crystal  space group  system  method  remark  result
InGaZnO4 (amorphous, quench rate = 3 K/ps)  -  Zn atom (bonded to 5 O; 3.16 Å from the defect) at interstitial H (charge +1; as a hydroxyl; nearest metals Ga at 2.4 Å, Zn at 2.5 Å, In at 2.6 Å, In at 3.1 Å and Zn at 3.1 Å)  HSE06 on r2SCAN geometries  such values missed their lab check; a learned potential made the glass  electric quadrupole interaction constant C_Q(⁶⁷Zn) -34.2 MHz
germanium (100) surface in the 2×1 reconstruction with one hydrogen atom at each end of every dimer  -  etch step (*Ge)2Ge(OH)2 + H2O(g) → (*Ge)Ge(OH)3 + *GeH (H2O breaking the Ge-Ge back bond; once the site has reacted with 1 H2O), in-plane cell area of 1.28 nm²  transition-state theory on RPBE//r2SCAN+rVV10  r2SCAN+rVV10 missed its lab check on barriers  log₁₀ of the barrier-crossing rate (s⁻¹ per free site) from the gas phase at 25 °C and 1 Torr -20.1; log₁₀ of the barrier-crossing rate (s⁻¹ per free site) from the gas phase at 250 °C and 1 Torr -10.3; log₁₀ of the barrier-crossing rate (s⁻¹ per free site) from the gas phase at 600 °C and 1 Torr -4.9; base-10 logarithm of the first-order rate constant in s⁻¹ for reaction of the adsorbed reactant at 25 °C -12.2
a single Ni adatom on Cu(100) under 3% of biaxial compression  -  -  transition-state theory on RPBE with r2SCAN+rVV10's prefactor  not checked against measurements; the prefactor is assumed, and may be tenfold off  per-path rate constant for adatom exchange with a surface atom at 25 °C 0.015 s⁻¹; per-path rate constant for adatom exchange with a surface atom at 100 °C 11 s⁻¹; per-path rate constant for adatom exchange with a surface atom at 250 °C 22000 s⁻¹; per-path rate constant for adatom exchange with a surface atom at 400 °C 1.5e+06 s⁻¹
gaseous 3-hexyne  -  C atom (bonded to 3 H and C; one of 2 alike), free gas-phase molecule  all-electron r2SCAN ΔSCF on r2SCAN+rVV10 geometries  -  C 1s binding energy shift relative to C bonded to 4 H in gas-phase CH4 -0.26 eV
a-In–Ga–Zn–O with cation ratio In:Ga:Zn = 3:1:2  -  O atom (bonded to 2 In, 1 Ga and 1 Zn; 3.43 Å from the defect) at an O vacancy holding two H (charge +2; as one H on metal and a hydroxyl; the missing O was bonded to 4 In; nearest metals In at 2.1 Å, In at 2.3 Å, In at 2.3 Å, In at 2.6 Å and Ga at 3.5 Å)  LAK on r2SCAN geometries  such values missed their lab check; a learned potential made the glass  ¹⁷O quadrupolar coupling constant C_Q 2.20 MHz
Cu2O  Pn-3m  N on O's site next to N on O's site, in its lowest form at each charge  r²SCAN  the spin is unsure; the supercell may bias an open shell's anisotropy; not checked against measurements  minimum principal component of the elastic dipole tensor for q = 0 (positive = expansive) -2.9 eV; P_2 (q = 0), elastic dipole tensor eigenvalue with P_1 ≤ P_2 ≤ P_3 (positive for expansion) -2.8 eV; largest eigenvalue of the defect force-dipole tensor at charge 0 (positive when the defect expands the lattice) -0.5 eV
isolated Cr adatom at a close-packed step edge of W(110)  -  -  transition-state theory on PBEsol with r2SCAN+rVV10's prefactor  the same calculation in r2SCAN+rVV10 missed its lab check on barriers; functionals disagree on its spin  single-path hop rate of a step-attached adatom along the step foot at 25 °C 5000 s⁻¹; single-path hop rate of a step-attached adatom along the step foot at 100 °C 290000 s⁻¹; single-path hop rate of a step-attached adatom along the step foot at 250 °C 3e+07 s⁻¹; single-path hop rate of a step-attached adatom along the step foot at 400 °C 3.8e+08 s⁻¹
amorphous oxide of Ga and Zn in the atomic ratio 1:5  -  O atom (neighbours Zn at 1.77 Å (which has 2 O), Zn at 1.91 Å (4 O), Zn at 1.92 Å (4 O); 3.07 Å from the defect) at an O vacancy (charge +2; the missing O was bonded to 1 Ga and 2 Zn; nearest metals Ga at 1.8 Å, Zn at 2.1 Å, Zn at 2.5 Å, Zn at 3.2 Å and Zn at 3.6 Å)  LAK with a full core hole on r2SCAN geometries  such values missed their lab check; a learned potential made the glass  oxygen K-edge absorption threshold shift ΔE relative to the same atom in the absence of the defect -0.53 eV; shift in the center of gravity of the O K-edge absorption relative to the same atom without the defect 0.09 eV
niobium  Im-3m, No. 229  freestanding 0.7 nm thick membrane with (110) surface orientation, made, 3 atomic planes, ordered array of 6.4 F adatoms per nm² on the upper surface, at 300 K, current flow in the [001] direction  PBEsol on rescaled r2SCAN geometries  not checked against measurements  ballistic conductance per unit width at E − E_F = -0.2 eV 12.7 G₀/nm; ballistic conductance per unit width at E − E_F = -0.1 eV 12.6 G₀/nm; ballistic conductance per unit width at E − E_F = +0.1 eV 11.8 G₀/nm; ballistic conductance per unit width at E − E_F = +0.2 eV 11.4 G₀/nm
cluster of 2 tin atoms on a (0001)-oriented 4H-SiC substrate passivated with one H per uppermost Si atom  -  energetically best arrangement flat on the substrate  r2SCAN+rVV10  -  minimum intra-cluster Sn-Sn bond length 2.76 Å; nearest-neighbor distance to a surface H atom 2.70 Å; total Bader charge of the cluster 0.05 e; sum of the Hirshfeld spin moments of the cluster atoms 1.8 μ_B; adhesion energy relative to the free cluster frozen in its supported geometry (positive = bound) 0.31 eV
clean AlAs(001)-c(4×4)β  -  reaction PH3(g) → PH2* + H* (dissociative adsorption) at the two atoms of one dimer (bare As and bare As), the dimer sits at the centre of its block, 1.28 nm² lateral cell  r2SCAN+rVV10  not checked against measurements; other bonds change too  ΔE_rxn (separated reactants → product) 1.07 eV
bare Ru(0001)  -  O atom (bonded to C) of intact adsorbed Co(CO)3(NO), coverage 0.99 per nm²  PBEsol ΔSCF on r2SCAN+rVV10 geometries  not checked against measurements; partly dissociated, with a bond stretched by over 18%; a charge-transfer final state, so the main line may lie higher  ΔBE(O 1s) vs. O bonded to C in Co(CO)3(NO)(g) (adsorbate-free surface work function Φ added) -2.47 eV
free-standing HfO2 slab (parent phase: polar orthorhombic Pca21, orientation: (100), cation layers: 6)  -  Ps ∥ c, clean 1×2 surface supercell, 1 Mg_Hf and 1 V_O per 51 Å² cell, placed in the central layers  r2SCAN+rVV10  not checked against measurements; the doped film is only metastable  mean Δ bond vector, doped vs undoped, cation layer 1 from the surface, symmetrized over both faces 0.17 Å; mean Δ bond vector, doped vs undoped, cation layer 2 from the surface, symmetrized over both faces 0.22 Å; mean Δ bond vector, doped vs undoped, cation layer 3 from the surface, symmetrized over both faces 0.21 Å
gallium nitride  -  Be at the Ga position paired with P at the N position, charge -1, atom: Be with 3 N at 1.78 to 1.79 Å and 1 P at 2.08 Å, part of the defect  HSE06 ΔSCF on r2SCAN geometries  such values missed their lab check, which had only other elements  Be 1s core-level shift with respect to Be_Ga in the -1 charge state -0.56 eV
polar orthorhombic (Pca21) HfO2 with Na on 6.25% of the cation sites and compensating vacancies on 4.69% of the O sites  -  mechanically free, single Hf30Na2O61 SQS, monodomain, long axis as 1, polarization as 3, sign of P taken from the fluorite reference  HSE  not checked against measurements; the polar phase is strongly distorted  d31 piezoelectric coefficient 4.3 pm/V; d32 piezoelectric coefficient -4.2 pm/V; d15 piezoelectric coefficient 3.6 pm/V; d24 piezoelectric coefficient 10.9 pm/V
3 H added to a Ga vacancy near the interface of a-SiO2 deposited on a-InGaZnO4  -  depth in a-InGaZnO4 = 2.6 Å, relative to interface 1  HSE  one site in one model; this method missed its lab check  isotropic part of the 17O hyperfine tensor at the atom with the largest spin, charge state +1 -46.6 MHz
the reaction WO2Cl2* → WO2Cl* + Cl* on Si-terminated tetragonal WSi2(112) precovered with 5.6 I per nm²  -  1.24 nm² cell  rev-vdW-DF2  this method missed its lab check on clean surfaces' barriers; the saddle has no imaginary mode on a rigid slab; the surface itself rearranges; counts from the reactant's rearranged layer; the top may be too high, as its layer is in a higher form than the reactant's; may include a further rebuilding of the surface  E_TS relative to the gas-phase reactant -0.70 eV; change in transition-state energy from the clean surface, with both energies relative to the gas 1.48 eV
one Ti atom on a substrate-free 1H-MoTe2 single layer with an isolated Te vacancy in the upper atomic plane of Te  -  at the saddle point for penetration through the sheet  r2SCAN+rVV10  -  deformation energy of the sheet 1.02 eV
N vacancy with added 2 F near the interface of pseudomorphic Al0.25Ga0.75N on GaN(0001)  -  1.0 Å into the Al0.25Ga0.75N from interface 1, the Ga face, (0001), of GaN against Al0.25Ga0.75N  r²SCAN  one site in one model; not checked against measurements  binding energy (positive if bound) relative to 2 separate atoms of interstitial F 4.5 Å into the Al0.25Ga0.75N (Fermi level at the VBM of GaN) 8.98 eV; binding energy (positive if bound) relative to 2 separate atoms of interstitial F 4.5 Å into the Al0.25Ga0.75N (Fermi level at mid-gap of GaN) 6.61 eV; binding energy (positive if bound) relative to 2 separate atoms of interstitial F 4.5 Å into the Al0.25Ga0.75N (Fermi level at the CBM of GaN) 4.25 eV
alpha-quartz germanium dioxide  P3121, No. 152  P at the Ge position paired with a Ge vacancy, charge -1, C1 symmetry, atom: the defect's P, with 4 O as neighbours  r²SCAN  further local modes may be missing  ω_E (stiffest axis, all other atoms clamped) 875 cm-1; ν̃_E (intermediate-stiffness axis, all other atoms fixed) 659 cm-1; lowest principal Einstein frequency of the atom with the rest of the lattice held fixed 629 cm-1
amorphous Ga-Zn oxide (Ga:Zn = 1:2)  -  Zn atom (neighbours O at 1.89, 1.89, 2.13 and 2.14 Å; nearest metal Zn at 2.73 Å; 3.43 Å from the defect) at an O vacancy (charge +2; the missing O was bonded to 3 Zn; nearest metals Zn at 1.8 Å, Zn at 1.9 Å, Ga at 3.0 Å, Ga at 3.1 Å and Ga at 3.2 Å)  LAK ΔSCF on r2SCAN geometries  not checked against measurements; a learned potential made the glass; includes a lasting rearrangement of the glass; without the cell's charged background, about 0.2 eV higher per unit of positive charge  core-electron binding energy shift ΔCEBE of Zn 2p from the Zn mean in the defect-free film 0.28 eV
bare Rh(111)  -  ordered monolayer of the carboxylic acid C11H5F17O2 (R-COOH → RCOO* + ½ H2, R = 1H,1H,2H,2H-perfluorodecyl), 3.22 molecules per nm², 2 per cell  optB88-vdW on rev-vdW-DF2 geometries  not checked against measurements  per-molecule reaction energy ΔE_r (from the uncoated surface and gaseous reactant, ΔE_r < 0 favorable) -1.99 eV
baddeleyite-type hafnium oxide  -  Mg at the Hf position paired with Cu in an interstitial position, charge +2, spin 1/2, about C1 symmetry, nucleus: Mg with 7 O at 2.02 to 2.44 Å and 1 Cu at 2.49 Å, part of the defect, 2.15 Å from the atom with the most spin  PBEsol on HSE06 geometries  the isotropic part lacks core polarization  ²⁵Mg Fermi contact term a_iso 1.87 MHz; anisotropic ²⁵Mg hyperfine coupling constant b (A∥ = a + 2b) -0.24 MHz
ZnO, layered hexagonal, buckling suppressed by constraint, cation-site dopants Na (8.33%) and Sc (8.33%)  -  no applied stress, one SQS realization with cell contents Zn40Na4Sc4O48  DFT-LDA  not checked against measurements  energy relative to the wurtzite phase 58.8 meV per formula unit